Relaxed structures from a DFT study of Ru on Si's site at the Frank partial of interstitial type in Si (Fd-3m)

They can include metastable forms and reference structures, such as a clean host or a free molecule. Learned potentials proposed many of the starting structures, and made any amorphous part.

The defect in the dipole's cell (RuSi623), relaxed in r2SCAN:
624
Lattice="20.0514 -20.3168 -0.0005 20.2121 20.3168 -0.0013 0 0 15.3992" pbc="T T T"
Si 25.362 -12.389 0.019
Si 18.653 -9.765 0.018
Si 14.125 -9.157 0.006
Si 20.903 -9.011 0.037
Si 14.139 -6.767 0.044
Si 32.277 -3.959 0.014
Si 25.59 6.772 0.028
Si 18.804 9.022 0.039
Si 25.594 9.168 -0.002
Si 21.054 9.769 0.017
Si 14.34 12.4 0.029
Si 25.38 -10.043 0.054
Si 27.667 -9.513 0.096
Si 27.663 -7.125 0.108
Si 20.932 -6.657 0.073
Si 29.929 -6.538 0.115
Si 23.214 -5.966 0.09
Si 16.374 -5.894 0.066
Si 29.942 -4.126 0.149
Si 23.265 -3.589 0.122
Si 16.386 -3.515 0.115
Si 25.56 -2.881 0.145
Si 11.797 -2.812 0.12
Si 18.665 -2.735 0.122
Si 21.056 2.751 0.117
Si 27.985 2.832 0.101
Si 23.343 3.524 0.1
Si 16.457 3.605 0.135
Si 23.35 5.906 0.057
Si 16.502 5.981 0.097
Si 9.778 6.562 0.128
Si 18.782 6.67 0.075
Si 12.043 7.144 0.115
Si 12.041 9.528 0.097
Si 14.327 10.056 0.06
Si 25.612 -0.467 0.228
Si 18.716 -0.363 0.184
Si 20.995 0.378 0.177
Si 14.168 2.896 0.164
Si 9.756 4.163 0.175
Si 14.171 0.474 0.276
Si 11.907 -0.294 0.427
Si 27.901 0.341 0.364
Si 8.283 -1.338 1.475
Si 31.439 1.387 1.538
Si 5.994 -1.137 1.602
Si 33.731 1.185 1.565
Si 19.635 -19.139 1.721
Si 5.926 1.125 1.659
Si 3.813 1.955 1.742
Si 37.67 1.975 1.665
Si 22.056 18.354 1.733
Si 17.553 -16.004 1.84
Si 6.383 -4.769 1.842
Si 8.499 -3.634 1.841
Si 35.84 -1.946 1.754
Si 33.742 -1.08 1.769
Si 33.348 4.774 1.821
Si 22.121 16.011 1.837
Si 19.903 19.166 1.753
Si 24.113 -16.064 1.872
Si 19.749 -15.211 1.859
Si 26.442 -13.252 1.943
Si 13.104 -13.215 1.863
Si 19.753 -12.878 1.899
Si 15.276 -12.229 1.889
Si 21.988 -12.147 1.92
Si 15.283 -9.871 1.926
Si 10.815 -9.57 1.895
Si 17.51 -9.015 1.946
Si 10.858 -7.192 1.892
Si 33.35 -4.762 1.944
Si 35.636 -4.246 1.887
Si 31.225 3.676 1.863
Si 6.359 4.737 1.899
Si 28.878 7.183 1.863
Si 22.205 9.028 1.943
Si 28.906 9.571 1.881
Si 24.435 9.881 1.92
Si 17.705 12.163 1.919
Si 24.435 12.24 1.887
Si 19.941 12.886 1.899
Si 26.617 13.22 1.866
Si 19.927 15.218 1.857
Si 28.742 -10.439 2.025
Si 22.014 -9.81 1.959
Si 24.29 -9.181 1.981
Si 31.003 -7.486 2.031
Si 24.315 -6.817 2.013
Si 17.527 -6.652 1.985
Si 26.596 -6.198 2.038
Si 12.98 -6.029 1.972
Si 19.791 -5.877 2
Si 12.967 -3.593 2.035
Si 19.826 -3.513 2.038
Si 22.119 -2.783 2.05
Si 15.229 -2.734 2.047
Si 24.509 2.751 2.028
Si 19.897 3.53 2.038
Si 26.776 3.608 2.009
Si 19.928 5.894 2.001
Si 26.748 6.041 1.96
Si 13.111 6.208 2.044
Si 22.194 6.665 1.979
Si 15.394 6.827 2.02
Si 8.695 7.496 2.038
Si 15.415 9.191 1.988
Si 17.689 9.825 1.959
Si 10.957 10.447 2.024
Si 13.262 13.235 1.967
Si 26.639 -3.791 2.066
Si 28.917 -3.14 2.119
Si 22.164 -0.406 2.093
Si 17.573 0.424 2.115
Si 24.448 0.353 2.125
Si 17.605 2.801 2.061
Si 10.791 3.156 2.135
Si 13.072 3.8 2.079
Si 15.303 -0.338 2.172
Si 28.849 -0.703 2.391
Si 10.862 0.718 2.428
Si 8.803 -0.064 3.338
Si 30.875 0.074 3.349
Si 5.01 -1.927 3.548
Si 7.12 1.596 3.583
Si 34.646 1.946 3.564
Si 20.68 -18.346 3.661
Si 32.537 -1.58 3.669
Si 2.851 -1.157 3.651
Si 36.828 -1.139 3.682
Si 2.78 1.157 3.655
Si 36.792 1.175 3.653
Si 18.913 18.355 3.693
Si 20.822 -16.007 3.778
Si 23.042 -15.269 3.8
Si 16.473 -15.226 3.772
Si 23.075 -12.954 3.841
Si 16.436 -12.904 3.812
Si 18.648 -12.099 3.828
Si 11.966 -10.238 3.816
Si 9.709 -6.541 3.807
Si 5.176 -4.217 3.757
Si 9.723 -4.149 3.791
Si 32.256 -3.872 3.842
Si 7.439 3.878 3.821
Si 29.98 4.174 3.796
Si 34.52 4.236 3.761
Si 30.002 6.56 3.803
Si 32.14 7.712 3.793
Si 27.756 10.236 3.81
Si 21.053 12.111 3.828
Si 27.791 12.604 3.793
Si 23.267 12.917 3.809
Si 23.22 15.24 3.767
Si 16.648 15.271 3.814
Si 18.861 16.012 3.785
Si 25.355 -12.395 3.868
Si 25.374 -10.051 3.904
Si 18.654 -9.758 3.868
Si 27.659 -9.522 3.947
Si 14.124 -9.165 3.853
Si 20.902 -9.009 3.886
Si 14.139 -6.772 3.892
Si 20.928 -6.658 3.923
Si 23.207 -5.969 3.94
Si 16.374 -5.897 3.914
Si 23.339 3.528 3.949
Si 23.347 5.909 3.907
Si 16.503 5.983 3.949
Si 18.784 6.671 3.924
Si 25.584 6.782 3.883
Si 18.804 9.024 3.888
Si 25.592 9.175 3.85
Si 12.04 9.523 3.947
Si 21.055 9.769 3.867
Si 14.327 10.047 3.916
Si 14.343 12.388 3.891
Si 16.619 12.957 3.85
Si 27.658 -7.139 3.959
Si 29.921 -6.555 3.971
Si 29.942 -4.158 4.011
Si 23.253 -3.593 3.975
Si 16.387 -3.517 3.962
Si 25.54 -2.883 3.998
Si 11.796 -2.813 3.97
Si 18.668 -2.736 3.967
Si 18.724 -0.364 4.024
Si 21.007 0.379 4.012
Si 21.055 2.753 3.965
Si 27.912 2.83 3.961
Si 14.169 2.896 4.013
Si 16.459 3.606 3.985
Si 9.754 4.161 4.024
Si 9.776 6.558 3.978
Si 12.042 7.141 3.965
Si 25.536 -0.461 4.097
Si 14.168 0.474 4.123
Si 27.795 0.311 4.237
Si 11.905 -0.295 4.275
Si 8.275 -1.337 5.323
Si 31.377 1.357 5.329
Si 5.986 -1.136 5.452
Si 5.902 1.125 5.508
Si 33.662 1.165 5.485
Si 19.716 -19.145 5.616
Si 35.832 -1.94 5.612
Si 33.727 -1.095 5.594
Si 3.781 1.951 5.593
Si 37.783 1.985 5.597
Si 22.067 18.349 5.592
Si 19.918 19.161 5.617
Si 24.109 -16.07 5.722
Si 17.561 -15.991 5.693
Si 19.756 -15.205 5.71
Si 13.09 -13.205 5.724
Si 15.271 -12.23 5.741
Si 10.821 -9.583 5.744
Si 10.861 -7.201 5.74
Si 6.381 -4.774 5.692
Si 35.625 -4.241 5.731
Si 8.495 -3.633 5.691
Si 31.198 3.654 5.698
Si 6.355 4.734 5.748
Si 33.316 4.786 5.696
Si 28.854 7.211 5.739
Si 28.896 9.588 5.742
Si 24.435 12.242 5.739
Si 26.62 13.213 5.718
Si 19.937 15.214 5.713
Si 22.129 16.007 5.69
Si 26.438 -13.257 5.792
Si 19.756 -12.873 5.75
Si 21.99 -12.146 5.77
Si 15.279 -9.873 5.777
Si 22.013 -9.811 5.808
Si 24.288 -9.184 5.83
Si 17.506 -9.017 5.796
Si 17.523 -6.656 5.835
Si 12.981 -6.034 5.821
Si 33.332 -4.73 5.771
Si 26.734 6.043 5.817
Si 22.196 6.665 5.833
Si 22.206 9.028 5.795
Si 15.415 9.191 5.844
Si 17.691 9.818 5.814
Si 24.436 9.883 5.776
Si 17.709 12.154 5.777
Si 19.943 12.882 5.753
Si 13.254 13.26 5.807
Si 28.741 -10.445 5.875
Si 31.003 -7.498 5.88
Si 24.309 -6.821 5.862
Si 26.589 -6.203 5.885
Si 19.785 -5.881 5.851
Si 26.626 -3.797 5.914
Si 12.968 -3.595 5.883
Si 19.817 -3.517 5.889
Si 22.104 -2.787 5.902
Si 15.23 -2.736 5.894
Si 24.483 2.749 5.888
Si 17.606 2.8 5.91
Si 19.899 3.531 5.889
Si 26.744 3.606 5.88
Si 13.072 3.8 5.929
Si 19.929 5.896 5.853
Si 13.111 6.208 5.894
Si 15.393 6.827 5.873
Si 8.692 7.492 5.888
Si 10.957 10.44 5.874
Si 28.903 -3.151 5.964
Si 22.126 -0.41 5.951
Si 15.304 -0.339 6.017
Si 17.573 0.423 5.956
Si 24.391 0.351 5.989
Si 10.791 3.155 5.984
Si 28.814 -0.712 6.238
Si 10.864 0.717 6.277
Si 8.803 -0.062 7.182
Si 30.843 0.092 7.191
Si 5.012 -1.928 7.403
Si 7.12 1.597 7.422
Si 32.51 -1.564 7.503
Si 2.854 -1.158 7.511
Si 36.819 -1.134 7.538
Si 2.792 1.156 7.535
Si 36.765 1.179 7.516
Si 34.613 1.947 7.461
Si 20.695 -18.346 7.567
Si 20.826 -16.005 7.632
Si 23.044 -15.268 7.65
Si 16.473 -15.225 7.625
Si 5.177 -4.218 7.609
Si 9.724 -4.149 7.636
Si 29.978 4.166 7.647
Si 34.518 4.238 7.615
Si 23.221 15.241 7.624
Si 18.859 16.015 7.632
Si 18.906 18.358 7.551
Si 23.076 -12.954 7.692
Si 16.436 -12.904 7.663
Si 25.356 -12.396 7.718
Si 18.647 -12.1 7.679
Si 11.965 -10.239 7.675
Si 18.652 -9.759 7.718
Si 14.123 -9.166 7.707
Si 20.9 -9.012 7.736
Si 14.137 -6.773 7.743
Si 9.71 -6.541 7.653
Si 32.248 -3.858 7.689
Si 7.439 3.879 7.669
Si 30.003 6.554 7.654
Si 25.588 6.777 7.748
Si 32.139 7.71 7.659
Si 18.805 9.024 7.743
Si 25.593 9.171 7.705
Si 21.055 9.768 7.719
Si 27.757 10.233 7.678
Si 21.054 12.11 7.682
Si 14.336 12.416 7.738
Si 27.791 12.603 7.652
Si 23.267 12.918 7.662
Si 16.617 12.963 7.699
Si 16.645 15.277 7.656
Si 25.373 -10.053 7.753
Si 27.658 -9.524 7.795
Si 27.654 -7.143 7.806
Si 20.923 -6.661 7.773
Si 29.919 -6.564 7.813
Si 23.201 -5.974 7.79
Si 16.371 -5.899 7.765
Si 29.937 -4.173 7.848
Si 23.242 -3.599 7.824
Si 16.384 -3.518 7.813
Si 25.526 -2.893 7.845
Si 11.798 -2.813 7.818
Si 18.662 -2.738 7.819
Si 21.051 2.752 7.82
Si 27.904 2.823 7.82
Si 23.337 3.528 7.814
Si 16.459 3.603 7.834
Si 23.348 5.909 7.764
Si 16.504 5.979 7.798
Si 9.777 6.56 7.828
Si 18.784 6.671 7.777
Si 12.043 7.142 7.815
Si 12.042 9.525 7.797
Si 14.323 10.066 7.766
Si 25.501 -0.471 7.94
Si 18.703 -0.365 7.875
Si 20.974 0.379 7.864
Si 14.17 2.895 7.863
Si 9.754 4.161 7.874
Si 14.174 0.474 7.972
Si 11.909 -0.295 8.123
Si 27.751 0.297 8.072
Si 8.284 -1.337 9.171
Si 31.358 1.364 9.176
Si 5.996 -1.136 9.302
Si 33.704 -1.064 9.43
Si 5.93 1.126 9.361
Si 33.647 1.199 9.418
Si 3.818 1.956 9.448
Si 22.057 18.354 9.448
Si 19.649 -19.14 9.493
Si 17.559 -15.995 9.545
Si 6.384 -4.77 9.543
Si 8.501 -3.633 9.539
Si 35.809 -1.924 9.467
Si 37.693 1.98 9.493
Si 31.207 3.658 9.547
Si 22.122 16.011 9.543
Si 19.904 19.165 9.476
Si 24.114 -16.062 9.573
Si 19.755 -15.209 9.559
Si 26.443 -13.25 9.643
Si 13.101 -13.218 9.585
Si 19.752 -12.877 9.601
Si 15.274 -12.231 9.594
Si 21.987 -12.149 9.62
Si 15.28 -9.873 9.629
Si 10.817 -9.572 9.594
Si 17.507 -9.018 9.647
Si 10.859 -7.193 9.588
Si 33.333 -4.683 9.629
Si 35.63 -4.229 9.574
Si 6.36 4.739 9.599
Si 33.339 4.767 9.566
Si 28.882 7.175 9.616
Si 22.205 9.028 9.647
Si 28.908 9.565 9.604
Si 24.434 9.882 9.627
Si 17.703 12.167 9.631
Si 24.436 12.241 9.59
Si 19.94 12.886 9.603
Si 26.618 13.22 9.569
Si 19.928 15.218 9.564
Si 28.746 -10.435 9.725
Si 22.01 -9.814 9.658
Si 24.285 -9.189 9.679
Si 31.008 -7.485 9.727
Si 24.303 -6.829 9.712
Si 17.522 -6.656 9.686
Si 26.582 -6.214 9.732
Si 12.981 -6.03 9.671
Si 19.783 -5.883 9.702
Si 12.968 -3.593 9.734
Si 19.814 -3.519 9.74
Si 15.229 -2.735 9.746
Si 24.502 2.745 9.745
Si 19.895 3.529 9.743
Si 19.928 5.893 9.704
Si 26.753 6.028 9.676
Si 13.112 6.208 9.743
Si 22.193 6.665 9.686
Si 15.394 6.827 9.718
Si 8.697 7.5 9.738
Si 15.415 9.191 9.686
Si 17.688 9.828 9.666
Si 10.962 10.449 9.724
Si 13.253 13.293 9.664
Si 26.61 -3.816 9.759
Si 28.886 -3.18 9.789
Si 22.101 -2.79 9.754
Si 22.099 -0.411 9.793
Si 17.573 0.423 9.816
Si 24.35 0.35 9.82
Si 17.604 2.799 9.762
Si 10.792 3.155 9.833
Si 26.787 3.588 9.77
Si 13.072 3.8 9.779
Si 15.304 -0.339 9.871
Si 28.754 -0.769 10.032
Si 10.869 0.717 10.125
Si 8.812 -0.067 11.035
Si 30.757 0.047 10.987
Si 5.019 -1.927 11.25
Si 7.136 1.597 11.279
Si 20.717 -18.343 11.396
Si 32.538 -1.427 11.404
Si 2.863 -1.157 11.356
Si 36.795 -1.113 11.39
Si 2.808 1.156 11.371
Si 36.604 1.199 11.41
Si 18.881 18.364 11.405
Si 20.829 -16.001 11.482
Si 23.047 -15.261 11.501
Si 16.47 -15.243 11.475
Si 16.431 -12.916 11.516
Si 23.082 -12.946 11.542
Si 18.642 -12.107 11.53
Si 11.968 -10.218 11.519
Si 9.71 -6.54 11.504
Si 5.178 -4.217 11.458
Si 9.725 -4.148 11.488
Si 7.442 3.881 11.52
Si 34.531 4.182 11.49
Si 30.063 6.522 11.531
Si 32.153 7.742 11.507
Si 27.754 10.239 11.52
Si 21.053 12.111 11.53
Si 27.791 12.606 11.497
Si 23.266 12.918 11.51
Si 23.221 15.24 11.47
Si 16.626 15.304 11.52
Si 18.848 16.02 11.484
Si 25.364 -12.386 11.569
Si 25.384 -10.039 11.603
Si 18.65 -9.764 11.569
Si 27.672 -9.504 11.645
Si 14.128 -9.156 11.557
Si 20.898 -9.017 11.587
Si 14.14 -6.766 11.593
Si 20.92 -6.667 11.624
Si 23.196 -5.984 11.64
Si 16.375 -5.894 11.615
Si 32.291 -3.775 11.568
Si 34.378 1.86 11.572
Si 30.117 4.115 11.582
Si 23.349 5.905 11.612
Si 16.502 5.981 11.647
Si 18.782 6.67 11.625
Si 25.588 6.775 11.591
Si 18.804 9.022 11.589
Si 25.594 9.169 11.554
Si 12.042 9.528 11.646
Si 21.054 9.77 11.568
Si 14.327 10.057 11.607
Si 14.339 12.403 11.573
Si 16.611 12.982 11.556
Si 27.675 -7.115 11.656
Si 29.948 -6.529 11.662
Si 29.971 -4.118 11.693
Si 23.235 -3.614 11.677
Si 16.386 -3.515 11.664
Si 25.515 -2.915 11.693
Si 11.799 -2.812 11.67
Si 18.665 -2.736 11.671
Si 18.715 -0.364 11.735
Si 20.993 0.378 11.73
Si 28.003 2.745 11.708
Si 21.053 2.75 11.671
Si 14.168 2.896 11.713
Si 23.338 3.524 11.659
Si 16.457 3.604 11.685
Si 9.757 4.163 11.724
Si 9.778 6.562 11.677
Si 12.044 7.144 11.665
Si 25.425 -0.51 11.754
Si 14.172 0.474 11.825
Si 27.643 0.255 11.852
Si 11.909 -0.295 11.975
Si 30.223 1.308 12.94
Si 8.286 -1.338 13.023
Ru 32.632 1.231 13.101
Si 5.998 -1.135 13.152
Si 5.93 1.126 13.209
Si 19.689 -19.146 13.31
Si 35.729 -1.854 13.308
Si 3.816 1.957 13.294
Si 37.741 1.964 13.294
Si 22.066 18.348 13.289
Si 19.919 19.161 13.311
Si 24.115 -16.062 13.422
Si 17.565 -16.008 13.393
Si 19.755 -15.205 13.41
Si 13.125 -13.131 13.43
Si 15.297 -12.193 13.444
Si 10.817 -9.572 13.444
Si 10.86 -7.193 13.44
Si 6.383 -4.77 13.391
Si 35.597 -4.181 13.434
Si 8.5 -3.634 13.39
Si 33.658 -0.851 13.405
Si 31.484 3.473 13.431
Si 6.361 4.74 13.449
Si 33.399 4.889 13.398
Si 28.876 7.195 13.436
Si 28.903 9.577 13.442
Si 24.435 12.242 13.438
Si 26.618 13.219 13.417
Si 19.928 15.22 13.41
Si 22.124 16.007 13.389
Si 26.444 -13.25 13.493
Si 19.757 -12.873 13.451
Si 21.993 -12.14 13.47
Si 15.296 -9.846 13.479
Si 22.021 -9.803 13.508
Si 24.3 -9.17 13.53
Si 17.518 -9.002 13.498
Si 17.53 -6.644 13.537
Si 12.981 -6.029 13.521
Si 33.328 -4.736 13.46
Si 26.758 6.022 13.508
Si 22.193 6.665 13.532
Si 22.204 9.028 13.495
Si 15.414 9.192 13.535
Si 17.689 9.822 13.511
Si 24.434 9.883 13.473
Si 17.706 12.159 13.473
Si 19.94 12.887 13.451
Si 13.259 13.253 13.497
Si 28.744 -10.435 13.574
Si 31.004 -7.482 13.578
Si 24.328 -6.803 13.56
Si 26.616 -6.172 13.583
Si 19.79 -5.875 13.553
Si 26.67 -3.755 13.61
Si 12.968 -3.593 13.585
Si 19.821 -3.513 13.592
Si 28.971 -3.08 13.631
Si 22.109 -2.786 13.606
Si 15.23 -2.734 13.596
Si 24.51 2.739 13.583
Si 17.604 2.8 13.612
Si 19.896 3.529 13.591
Si 26.786 3.576 13.575
Si 13.072 3.801 13.629
Si 19.928 5.894 13.552
Si 13.111 6.209 13.593
Si 15.393 6.828 13.568
Si 8.697 7.499 13.587
Si 10.96 10.45 13.574
Si 22.139 -0.41 13.664
Si 15.304 -0.338 13.723
Si 24.412 0.341 13.701
Si 17.573 0.423 13.667
Si 10.791 3.156 13.684
Si 28.905 -0.574 13.81
Si 10.867 0.718 13.976
Si 34.292 1.83 14.797
Si 8.811 -0.066 14.886
Si 31.267 0.226 14.856
Si 5.018 -1.928 15.098
Si 36.547 1.205 15.123
Si 7.133 1.597 15.129
Si 20.716 -18.343 15.232
Si 2.861 -1.158 15.202
Si 36.802 -1.103 15.219
Si 2.808 1.155 15.218
Si 18.887 18.367 15.232
Si 20.828 -16.002 15.329
Si 16.452 -15.264 15.32
Si 5.177 -4.217 15.307
Si 9.725 -4.149 15.339
Si 32.565 -1.683 15.274
Si 30.098 4.109 15.279
Si 34.519 4.124 15.28
Si 30.046 6.512 15.328
Si 27.79 12.608 15.346
Si 23.221 15.241 15.319
Si 16.63 15.294 15.345
Si 18.848 16.023 15.328
Si 23.046 -15.263 15.35
Si 16.426 -12.931 15.36
Si 23.08 -12.948 15.392
Si 18.639 -12.111 15.378
Si 11.963 -10.222 15.374
Si 9.71 -6.54 15.355
Si 7.442 3.88 15.371
Si 32.142 7.736 15.352
Si 27.754 10.24 15.364
Si 21.053 12.111 15.378
Si 23.266 12.918 15.359
Si 16.614 12.974 15.389
